Relaxed structures from a DFT study of Ta on W's site at the ⟨100⟩ edge dislocation in W (Im-3m)

They can include metastable forms and reference structures, such as a clean host or a free molecule. Learned potentials proposed many of the starting structures, and made any amorphous part.

The defect in the dipole's cell (TaW587), relaxed in PBEsol with the first 382 atoms held:
588
Lattice="33.445 0 0 0.0809 31.2054 2.2307 0 0 8.9226" pbc="T T T"
W 15.821 0.064 2.232
W 12.425 0.322 2.232
W 24.232 1.835 2.231
W 20.968 1.888 2.232
W 27.504 1.912 2.231
W 30.802 2.045 2.232
W 17.658 2.068 2.232
W 0.664 2.185 2.232
W 3.999 2.333 2.232
W 14.274 2.309 2.232
W 7.396 2.539 2.232
W 10.779 2.627 2.232
W 22.636 4.068 2.231
W 25.859 4.076 2.231
W 19.402 4.161 2.232
W 29.096 4.163 2.231
W 16.137 4.323 2.232
W 32.348 4.284 2.231
W 2.171 4.414 2.232
W 12.809 4.541 2.233
W 5.481 4.56 2.232
W 8.957 4.834 2.232
W 21.084 6.326 2.231
W 24.266 6.288 2.231
W 27.449 6.329 2.231
W 17.896 6.437 2.232
W 30.641 6.422 2.231
W 0.392 6.541 2.232
W 14.69 6.59 2.232
W 3.595 6.667 2.232
W 11.393 6.681 2.233
W 6.807 6.814 2.232
W 22.718 8.534 2.231
W 25.854 8.534 2.232
W 19.59 8.608 2.232
W 28.993 8.598 2.231
W 16.487 8.743 2.232
W 32.126 8.707 2.232
W 1.792 8.837 2.232
W 13.454 8.913 2.232
W 4.85 8.987 2.232
W 7.802 9.185 2.233
W 10.563 9.183 2.232
W 21.205 10.814 2.231
W 24.3 10.77 2.231
W 27.401 10.803 2.231
W 18.135 10.932 2.232
W 30.495 10.9 2.231
W 0.12 11.032 2.232
W 15.109 11.109 2.232
W 3.159 11.185 2.232
W 12.132 11.34 2.232
W 6.156 11.366 2.233
W 9.147 11.52 2.232
W 22.769 13.034 2.231
W 25.846 13.027 2.231
W 19.71 13.134 2.232
W 28.918 13.105 2.231
W 31.969 13.237 2.232
W 16.683 13.304 2.232
W 13.679 13.516 2.232
W 21.245 15.331 2.231
W 24.306 15.262 2.231
W 27.367 15.314 2.231
W 30.408 15.446 2.232
W 18.22 15.505 2.232
W 15.21 15.702 2.232
W 22.773 17.513 2.232
W 25.827 17.508 2.231
W 28.854 17.647 2.232
W 19.751 17.691 2.232
W 16.747 17.902 2.232
W 24.283 19.686 2.232
W 27.274 19.84 2.231
W 21.297 19.866 2.232
W 18.321 20.097 2.232
W 22.867 22.024 2.232
W 25.628 22.022 2.231
W 19.975 22.294 2.232
W 16.943 22.464 2.232
W 26.622 24.393 2.232
W 22.036 24.525 2.231
W 18.74 24.617 2.232
W 24.471 26.372 2.232
W 27.949 26.646 2.232
W 20.621 26.665 2.232
W 17.293 26.883 2.232
W 22.651 28.58 2.232
W 26.033 28.667 2.232
W 19.156 28.898 2.232
W 29.43 28.874 2.232
W 15.771 29.138 2.232
W 24.314 30.817 2.231
W 21.004 30.885 2.232
W 27.634 30.936 2.232
W 17.608 31.142 2.232
W 30.98 31.095 2.232
W 14.101 0.205 4.463
W 22.601 1.844 4.462
W 25.863 1.861 4.462
W 19.317 1.969 4.462
W 29.15 1.976 4.462
W 32.454 2.115 4.462
W 15.971 2.182 4.463
W 2.324 2.257 4.463
W 5.684 2.424 4.463
W 12.457 2.529 4.462
W 9.075 2.605 4.463
W 21.022 4.102 4.462
W 24.245 4.059 4.462
W 27.475 4.113 4.462
W 17.77 4.238 4.462
W 30.719 4.221 4.462
W 0.532 4.348 4.462
W 14.488 4.428 4.463
W 3.808 4.481 4.462
W 7.179 4.674 4.463
W 10.594 4.912 4.462
W 22.674 6.297 4.462
W 25.855 6.3 4.462
W 19.489 6.374 4.462
W 29.042 6.37 4.462
W 16.29 6.512 4.463
W 32.237 6.48 4.462
W 1.988 6.603 4.462
W 5.187 6.731 4.463
W 13.061 6.655 4.463
W 8.479 6.904 4.462
W 24.284 8.525 4.462
W 21.151 8.563 4.462
W 27.423 8.559 4.462
W 30.56 8.65 4.462
W 18.032 8.67 4.462
W 0.24 8.77 4.463
W 14.951 8.826 4.463
W 3.329 8.908 4.463
W 11.968 9.009 4.462
W 6.335 9.067 4.464
W 9.197 9.36 4.463
W 22.75 10.782 4.462
W 25.85 10.777 4.462
W 28.95 10.845 4.462
W 19.666 10.865 4.462
W 16.614 11.014 4.463
W 32.033 10.962 4.462
W 1.644 11.107 4.463
W 13.614 11.212 4.463
W 4.661 11.273 4.463
W 7.637 11.475 4.463
W 10.658 11.481 4.463
W 24.307 13.019 4.462
W 21.236 13.073 4.462
W 27.384 13.057 4.462
W 18.192 13.211 4.462
W 30.446 13.166 4.462
W 0.043 13.313 4.463
W 15.179 13.408 4.463
W 12.176 13.619 4.463
W 22.773 15.28 4.462
W 25.84 15.273 4.462
W 19.729 15.409 4.462
W 28.889 15.375 4.462
W 16.715 15.603 4.463
W 24.299 17.484 4.462
W 21.254 17.587 4.462
W 27.344 17.567 4.462
W 18.251 17.799 4.463
W 22.772 19.725 4.462
W 25.793 19.731 4.462
W 28.769 19.934 4.463
W 19.815 19.994 4.463
W 16.815 20.193 4.462
W 24.233 21.846 4.462
W 27.095 22.14 4.462
W 21.462 22.197 4.463
W 18.479 22.38 4.463
W 24.951 24.303 4.463
W 28.242 24.476 4.462
W 20.368 24.551 4.462
W 17.139 24.695 4.463
W 22.834 26.295 4.463
W 26.25 26.533 4.463
W 18.942 26.778 4.462
W 24.354 28.601 4.462
W 20.972 28.678 4.463
W 27.746 28.783 4.462
W 17.459 29.025 4.463
W 22.663 30.819 4.462
W 25.969 30.86 4.463
W 19.329 31.001 4.462
W 29.31 31.017 4.463
W 15.821 0.064 6.694
W 12.425 0.322 6.694
W 24.232 1.835 6.693
W 20.968 1.888 6.693
W 27.504 1.912 6.693
W 30.802 2.045 6.693
W 17.658 2.068 6.693
W 0.664 2.185 6.693
W 3.999 2.333 6.693
W 14.274 2.309 6.694
W 7.396 2.539 6.694
W 10.779 2.627 6.694
W 22.636 4.068 6.693
W 25.859 4.076 6.693
W 19.402 4.161 6.693
W 29.096 4.163 6.693
W 16.137 4.323 6.693
W 32.348 4.284 6.693
W 2.171 4.414 6.693
W 12.809 4.541 6.694
W 5.481 4.56 6.694
W 8.957 4.834 6.694
W 21.084 6.326 6.693
W 24.266 6.288 6.693
W 27.449 6.329 6.693
W 17.896 6.437 6.693
W 30.641 6.422 6.693
W 0.392 6.541 6.693
W 14.69 6.59 6.693
W 3.595 6.667 6.693
W 11.393 6.681 6.694
W 6.807 6.814 6.693
W 22.718 8.534 6.693
W 25.854 8.534 6.693
W 19.59 8.608 6.693
W 28.993 8.598 6.693
W 16.487 8.743 6.693
W 32.126 8.707 6.693
W 1.792 8.837 6.693
W 13.454 8.913 6.693
W 4.85 8.987 6.694
W 7.802 9.185 6.694
W 10.563 9.183 6.694
W 21.205 10.814 6.693
W 24.3 10.77 6.692
W 27.401 10.803 6.693
W 18.135 10.932 6.693
W 30.495 10.9 6.693
W 0.12 11.032 6.693
W 15.109 11.109 6.693
W 3.159 11.185 6.693
W 12.132 11.34 6.693
W 6.156 11.366 6.694
W 9.147 11.52 6.694
W 22.769 13.034 6.693
W 25.846 13.027 6.693
W 19.71 13.134 6.693
W 28.918 13.105 6.693
W 31.969 13.237 6.693
W 16.683 13.304 6.693
W 13.679 13.516 6.694
W 21.245 15.331 6.693
W 24.306 15.262 6.693
W 27.367 15.314 6.692
W 30.408 15.446 6.693
W 18.22 15.505 6.693
W 15.21 15.702 6.693
W 22.773 17.513 6.693
W 25.827 17.508 6.693
W 28.854 17.647 6.693
W 19.751 17.691 6.693
W 16.747 17.902 6.693
W 24.283 19.686 6.693
W 27.274 19.84 6.693
W 21.297 19.866 6.693
W 18.321 20.097 6.693
W 22.867 22.024 6.693
W 25.628 22.022 6.692
W 19.975 22.294 6.693
W 16.943 22.464 6.693
W 26.622 24.393 6.693
W 22.036 24.525 6.692
W 18.74 24.617 6.693
W 24.471 26.372 6.693
W 27.949 26.646 6.693
W 20.621 26.665 6.693
W 17.293 26.883 6.693
W 22.651 28.58 6.693
W 26.033 28.667 6.693
W 19.156 28.898 6.693
W 29.43 28.874 6.694
W 15.771 29.138 6.694
W 24.314 30.817 6.693
W 21.004 30.885 6.693
W 27.634 30.936 6.693
W 17.608 31.142 6.693
W 30.98 31.095 6.693
W 14.101 0.205 8.925
W 22.601 1.844 8.924
W 25.863 1.861 8.924
W 19.317 1.969 8.924
W 29.15 1.976 8.924
W 32.454 2.115 8.924
W 15.971 2.182 8.924
W 2.324 2.257 8.924
W 5.684 2.424 8.925
W 12.457 2.529 8.924
W 9.075 2.605 8.925
W 21.022 4.102 8.924
W 24.245 4.059 8.924
W 27.475 4.113 8.924
W 17.77 4.238 8.924
W 30.719 4.221 8.924
W 0.532 4.348 8.924
W 14.488 4.428 8.925
W 3.808 4.481 8.924
W 7.179 4.674 8.924
W 10.594 4.912 8.924
W 22.674 6.297 8.924
W 25.855 6.3 8.924
W 19.489 6.374 8.924
W 29.042 6.37 8.923
W 16.29 6.512 8.924
W 32.237 6.48 8.924
W 1.988 6.603 8.924
W 5.187 6.731 8.925
W 13.061 6.655 8.925
W 8.479 6.904 8.924
W 24.284 8.525 8.924
W 21.151 8.563 8.924
W 27.423 8.559 8.924
W 30.56 8.65 8.924
W 18.032 8.67 8.924
W 0.24 8.77 8.924
W 14.951 8.826 8.924
W 3.329 8.908 8.924
W 11.968 9.009 8.924
W 6.335 9.067 8.925
W 9.196 9.36 8.925
W 22.75 10.782 8.924
W 25.85 10.777 8.924
W 28.95 10.845 8.924
W 19.666 10.865 8.924
W 16.614 11.014 8.925
W 32.033 10.962 8.924
W 1.644 11.107 8.925
W 13.614 11.212 8.924
W 4.661 11.273 8.925
W 7.637 11.475 8.925
W 10.658 11.481 8.925
W 24.307 13.019 8.924
W 21.236 13.073 8.924
W 27.384 13.057 8.924
W 18.192 13.211 8.924
W 30.446 13.166 8.924
W 0.043 13.313 8.925
W 15.179 13.408 8.924
W 12.176 13.619 8.925
W 22.773 15.28 8.924
W 25.84 15.273 8.924
W 19.729 15.409 8.924
W 28.889 15.375 8.924
W 16.715 15.603 8.924
W 24.299 17.484 8.923
W 21.254 17.587 8.923
W 27.344 17.567 8.923
W 18.251 17.799 8.923
W 22.772 19.725 8.923
W 25.793 19.731 8.923
W 28.769 19.934 8.923
W 19.815 19.994 8.923
W 16.815 20.193 8.923
W 24.233 21.846 8.923
W 27.095 22.14 8.923
W 21.462 22.197 8.924
W 18.479 22.38 8.923
W 24.951 24.303 8.924
W 28.242 24.476 8.923
W 20.368 24.551 8.923
W 17.139 24.695 8.923
W 22.834 26.295 8.924
W 26.25 26.533 8.923
W 18.942 26.778 8.923
W 24.354 28.601 8.923
W 20.972 28.678 8.924
W 27.746 28.783 8.923
W 17.459 29.025 8.923
W 22.663 30.819 8.923
W 25.969 30.86 8.923
W 19.329 31.001 8.923
W 29.31 31.017 8.923
W 2.449 0.112 2.232
W 5.795 0.271 2.232
W 9.115 0.389 2.233
W 1.557 13.392 2.232
W 4.576 13.558 2.232
W 7.603 13.697 2.233
W 10.657 13.693 2.232
W 33.437 15.603 2.232
W 3.021 15.76 2.233
W 6.063 15.891 2.233
W 9.124 15.944 2.233
W 12.184 15.875 2.232
W 31.872 17.814 2.232
W 1.459 17.969 2.232
W 4.511 18.097 2.231
W 13.72 18.072 2.232
W 7.584 18.175 2.231
W 10.661 18.172 2.233
W 30.27 20.021 2.232
W 33.308 20.174 2.232
W 2.932 20.304 2.23
W 15.295 20.275 2.232
W 6.028 20.399 2.231
W 9.132 20.435 2.23
W 12.226 20.392 2.232
W 28.578 22.219 2.232
W 31.636 22.37 2.232
W 1.298 22.499 2.233
W 4.427 22.607 2.22
W 13.841 22.599 2.232
W 7.585 22.673 2.219
W 10.716 22.672 2.233
W 29.833 24.54 2.232
W 33.036 24.666 2.232
W 2.785 24.786 2.23
W 15.534 24.77 2.232
W 5.981 24.881 2.23
W 9.167 24.921 2.23
W 12.347 24.881 2.232
W 31.258 26.793 2.232
W 1.081 26.924 2.233
W 4.333 27.047 2.231
W 14.028 27.046 2.232
W 7.571 27.135 2.231
W 10.794 27.139 2.232
W 32.764 29.022 2.232
W 2.627 29.162 2.233
W 5.925 29.297 2.233
W 12.462 29.319 2.232
W 9.198 29.372 2.233
W 0.782 0.037 4.463
W 4.119 0.19 4.463
W 7.461 0.347 4.463
W 10.767 0.388 4.463
W 3.068 13.474 4.463
W 6.086 13.639 4.463
W 9.131 13.722 4.463
W 31.922 15.523 4.463
W 1.506 15.682 4.463
W 4.54 15.83 4.463
W 13.701 15.797 4.463
W 7.591 15.932 4.463
W 10.657 15.926 4.463
W 30.362 17.732 4.463
W 33.387 17.894 4.462
W 2.984 18.041 4.463
W 15.238 17.996 4.462
W 6.046 18.145 4.463
W 12.194 18.133 4.463
W 9.123 18.188 4.463
W 31.784 20.1 4.462
W 1.392 20.243 4.463
W 4.471 20.348 4.463
W 13.765 20.341 4.463
W 7.587 20.416 4.463
W 10.684 20.424 4.463
W 30.1 22.299 4.463
W 33.186 22.437 4.463
W 15.399 22.537 4.463
W 2.865 22.556 4.463
Ta 6.007 22.648 4.463
W 12.282 22.644 4.463
W 9.15 22.682 4.463
W 31.439 24.604 4.463
W 1.188 24.727 4.463
W 4.376 24.849 4.464
W 13.942 24.834 4.462
W 7.584 24.919 4.463
W 10.761 24.911 4.463
W 29.621 26.726 4.463
W 32.897 26.859 4.463
W 2.711 26.986 4.463
W 15.66 26.969 4.463
W 5.955 27.098 4.463
W 9.184 27.148 4.463
W 12.408 27.105 4.463
W 31.104 28.951 4.462
W 0.974 29.093 4.463
W 4.279 29.232 4.463
W 14.113 29.238 4.463
W 7.567 29.347 4.463
W 10.829 29.364 4.463
W 32.647 31.171 4.462
W 2.449 0.112 6.693
W 5.795 0.271 6.694
W 9.115 0.389 6.694
W 1.557 13.391 6.694
W 4.576 13.558 6.694
W 7.603 13.697 6.694
W 10.657 13.693 6.694
W 33.437 15.603 6.693
W 3.021 15.76 6.693
W 6.063 15.891 6.694
W 9.124 15.944 6.693
W 12.184 15.875 6.694
W 31.872 17.814 6.693
W 1.459 17.969 6.693
W 4.511 18.097 6.696
W 13.72 18.072 6.693
W 7.584 18.175 6.695
W 10.661 18.172 6.694
W 30.27 20.021 6.693
W 33.308 20.174 6.693
W 2.932 20.304 6.696
W 15.295 20.275 6.693
W 6.028 20.399 6.695
W 9.132 20.435 6.696
W 12.226 20.392 6.693
W 28.578 22.22 6.693
W 31.636 22.37 6.693
W 1.299 22.499 6.693
W 4.427 22.608 6.706
W 13.841 22.599 6.693
W 7.584 22.673 6.706
W 10.716 22.672 6.693
W 29.833 24.54 6.693
W 33.036 24.666 6.694
W 2.785 24.786 6.696
W 15.533 24.77 6.693
W 5.981 24.881 6.696
W 9.167 24.921 6.696
W 12.347 24.881 6.694
W 31.257 26.793 6.693
W 1.081 26.923 6.694
W 4.333 27.047 6.696
W 14.028 27.046 6.693
W 7.571 27.135 6.696
W 10.794 27.139 6.694
W 32.764 29.022 6.693
W 2.627 29.162 6.693
W 5.925 29.297 6.694
W 12.462 29.319 6.693
W 9.198 29.372 6.693
W 0.782 0.037 8.924
W 4.118 0.19 8.924
W 7.461 0.347 8.924
W 10.767 0.388 8.925
W 3.068 13.474 8.924
W 6.086 13.638 8.925
W 9.131 13.722 8.925
W 31.923 15.523 8.924
W 1.506 15.682 8.924
W 4.54 15.829 8.924
W 13.7 15.797 8.924
W 7.591 15.931 8.924
W 10.657 15.926 8.924
W 30.361 17.732 8.924
W 33.386 17.894 8.924
W 2.983 18.038 8.924
W 15.238 17.995 8.924
W 6.046 18.145 8.924
W 12.194 18.133 8.924
W 9.123 18.186 8.924
W 31.785 20.1 8.924
W 1.395 20.244 8.924
W 13.764 20.341 8.924
W 4.479 20.356 8.924
W 7.579 20.424 8.924
W 10.68 20.424 8.924
W 30.1 22.299 8.924
W 33.19 22.437 8.924
W 15.398 22.537 8.924
W 2.87 22.557 8.924
W 6.007 22.647 8.925
W 12.278 22.644 8.924
W 9.145 22.682 8.924
W 31.44 24.604 8.924
W 1.192 24.727 8.924
W 4.387 24.841 8.925
W 13.941 24.834 8.924
W 7.575 24.912 8.925
W 10.757 24.91 8.924
W 29.62 26.726 8.924
W 32.897 26.859 8.924
W 2.71 26.988 8.924
W 15.66 26.969 8.924
W 5.955 27.098 8.925
W 12.408 27.105 8.924
W 9.185 27.15 8.924
W 31.105 28.95 8.924
W 0.974 29.092 8.924
W 4.279 29.233 8.924
W 14.113 29.238 8.924
W 7.567 29.348 8.924
W 10.829 29.364 8.924
W 32.646 31.171 8.924

The defect in the perfect supercell (TaW251), relaxed in PBEsol with the first 42 atoms held:
252
Lattice="22.0824 0 0 11.0412 20.0759 0 0 0 8.9226" pbc="T T T"
W 11.041 2.231 0
W 11.041 6.692 0
W 9.464 8.923 0
W 12.619 8.923 0
W 20.505 11.153 0
W 23.66 11.153 0
W 22.082 13.384 0
W 22.082 17.845 0
W 11.041 0 2.231
W 11.041 4.461 2.231
W 9.464 6.692 2.231
W 12.619 6.692 2.231
W 7.887 8.923 2.231
W 11.041 8.923 2.231
W 14.196 8.923 2.231
W 18.928 11.153 2.231
W 22.082 11.153 2.231
W 25.237 11.153 2.231
W 20.505 13.384 2.231
W 23.66 13.384 2.231
W 22.082 15.615 2.231
W 11.041 2.231 4.461
W 11.041 6.692 4.461
W 9.464 8.923 4.461
W 12.619 8.923 4.461
W 20.505 11.153 4.461
W 23.66 11.153 4.461
W 22.082 13.384 4.461
W 22.082 17.845 4.461
W 11.041 0 6.692
W 11.041 4.461 6.692
W 9.464 6.692 6.692
W 12.619 6.692 6.692
W 7.887 8.923 6.692
W 11.041 8.923 6.692
W 14.196 8.923 6.692
W 18.928 11.153 6.692
W 22.082 11.153 6.692
W 25.237 11.153 6.692
W 20.505 13.384 6.692
W 23.66 13.384 6.692
W 22.082 15.615 6.692
Ta 0 0 -0.001
W 6.313 0 -0.001
W 9.464 0 0
W 12.618 0 0
W 15.769 0 0
W 18.923 0 0
W 1.587 2.243 -0.001
W 4.737 2.231 -0.001
W 7.888 2.231 0
W 14.194 2.231 0
W 17.346 2.231 0
W 20.496 2.244 0
W 3.155 4.461 0
W 6.31 4.462 0
W 9.464 4.462 0
W 12.618 4.462 0
W 15.773 4.462 0
W 18.928 4.461 0
W 22.082 4.465 0
W 4.733 6.693 0
W 7.887 6.693 0
W 14.195 6.693 0
W 17.35 6.693 0
W 20.505 6.693 0
W 23.66 6.693 0
W 6.31 8.923 0
W 15.773 8.922 0
W 18.928 8.923 0
W 22.082 8.923 0
W 25.237 8.923 0
W 7.886 11.153 0
W 11.041 11.153 0
W 14.196 11.153 0
W 17.351 11.153 0
W 26.814 11.153 0
W 9.464 13.383 0
W 12.619 13.383 0
W 15.774 13.383 0
W 18.928 13.383 0
W 25.236 13.383 0
W 28.391 13.383 0
W 11.041 15.611 0
W 14.196 15.615 -0.001
W 17.351 15.614 0
W 20.505 15.614 0
W 23.659 15.614 0
W 26.814 15.614 0
W 29.969 15.616 0
W 12.628 17.832 -0.001
W 15.777 17.845 -0.001
W 18.929 17.845 0
W 25.235 17.845 0
W 28.387 17.845 0
W 31.537 17.833 -0.001
W 1.586 0 2.242
W 4.736 0 2.229
W 7.888 0 2.23
W 14.194 0 2.231
W 17.346 0 2.23
W 20.496 0 2.243
W 3.158 2.232 2.233
W 6.311 2.231 2.23
W 9.464 2.231 2.231
W 12.618 2.231 2.231
W 15.771 2.231 2.23
W 18.924 2.232 2.232
W 22.082 2.234 2.232
W 4.733 4.462 2.231
W 7.887 4.462 2.231
W 14.195 4.462 2.231
W 17.35 4.462 2.231
W 20.505 4.465 2.232
W 23.66 4.465 2.232
W 6.31 6.692 2.231
W 15.773 6.692 2.231
W 18.927 6.692 2.23
W 22.082 6.694 2.23
W 25.238 6.692 2.23
W 17.35 8.923 2.231
W 20.505 8.923 2.23
W 23.66 8.923 2.23
W 26.815 8.923 2.231
W 6.309 11.153 2.231
W 9.464 11.153 2.231
W 12.619 11.153 2.231
W 15.774 11.153 2.231
W 7.886 13.384 2.23
W 11.042 13.382 2.231
W 14.197 13.383 2.23
W 17.351 13.384 2.231
W 26.814 13.384 2.231
W 9.463 15.611 2.232
W 12.619 15.611 2.232
W 15.774 15.614 2.23
W 18.928 15.614 2.231
W 25.236 15.614 2.231
W 28.391 15.614 2.23
W 11.041 17.842 2.232
W 14.199 17.843 2.232
W 17.352 17.845 2.23
W 20.505 17.845 2.231
W 23.659 17.845 2.231
W 26.813 17.845 2.23
W 29.966 17.843 2.232
W 0 0 4.461
W 3.154 0 4.461
W 6.309 0 4.461
W 9.464 0 4.461
W 12.618 0 4.461
W 15.773 0 4.461
W 18.928 0 4.461
W 1.578 2.236 4.461
W 4.733 2.231 4.461
W 7.887 2.231 4.461
W 14.195 2.231 4.461
W 17.35 2.231 4.461
W 20.505 2.236 4.461
W 3.155 4.463 4.461
W 6.31 4.462 4.461
W 9.464 4.462 4.461
W 12.618 4.462 4.461
W 15.773 4.462 4.461
W 18.927 4.463 4.461
W 22.082 4.466 4.461
W 4.733 6.693 4.461
W 7.887 6.692 4.461
W 14.196 6.692 4.461
W 17.35 6.693 4.461
W 20.505 6.694 4.461
W 23.66 6.694 4.461
W 6.31 8.923 4.461
W 15.773 8.923 4.461
W 18.927 8.923 4.461
W 22.082 8.923 4.461
W 25.237 8.923 4.461
W 7.886 11.153 4.461
W 11.041 11.153 4.461
W 14.196 11.153 4.461
W 17.351 11.153 4.461
W 26.814 11.153 4.461
W 9.463 13.382 4.461
W 12.619 13.382 4.461
W 15.774 13.383 4.461
W 18.928 13.384 4.461
W 25.237 13.384 4.461
W 28.391 13.383 4.461
W 11.041 15.61 4.461
W 14.197 15.613 4.461
W 17.351 15.614 4.461
W 20.505 15.614 4.461
W 23.659 15.614 4.461
W 26.814 15.614 4.461
W 29.968 15.613 4.461
W 12.619 17.84 4.461
W 15.774 17.845 4.461
W 18.928 17.845 4.461
W 25.236 17.845 4.461
W 28.39 17.845 4.461
W 31.546 17.84 4.461
W 1.587 0 6.679
W 4.737 0 6.692
W 7.888 0 6.692
W 14.194 0 6.692
W 17.346 0 6.692
W 20.496 0 6.679
W 3.158 2.233 6.689
W 6.311 2.231 6.692
W 9.464 2.231 6.692
W 12.618 2.231 6.692
W 15.772 2.231 6.692
W 18.925 2.232 6.69
W 22.082 2.235 6.69
W 4.733 4.462 6.692
W 7.887 4.462 6.692
W 14.195 4.462 6.692
W 17.35 4.462 6.692
W 20.505 4.465 6.69
W 23.66 4.465 6.69
W 6.31 6.692 6.692
W 15.773 6.692 6.692
W 18.927 6.692 6.692
W 22.082 6.694 6.692
W 25.238 6.692 6.692
W 17.35 8.923 6.692
W 20.505 8.923 6.692
W 23.66 8.923 6.692
W 26.815 8.924 6.692
W 6.309 11.153 6.692
W 9.464 11.153 6.692
W 12.619 11.153 6.692
W 15.774 11.152 6.692
W 7.886 13.384 6.692
W 11.041 13.382 6.692
W 14.196 13.383 6.692
W 17.351 13.383 6.692
W 26.814 13.384 6.692
W 9.463 15.611 6.69
W 12.619 15.611 6.69
W 15.774 15.614 6.692
W 18.928 15.614 6.692
W 25.236 15.614 6.692
W 28.391 15.614 6.692
W 11.041 17.842 6.689
W 14.199 17.843 6.689
W 17.352 17.845 6.692
W 20.505 17.845 6.692
W 23.659 17.845 6.692
W 26.813 17.845 6.692
W 29.966 17.844 6.689
W 3.16 0 8.922
